DFT results

compound	space group	functional	effective mass of electrons in the (001) plane [m₀]	electron effective mass along the c axis [m₀]
Li2TlLaO4	I-42m	DFT-r2SCAN	0.97	0.49